DFT (LDA) run on SiGeO4 (#186) finished: volume = 18.9 Å³ per atom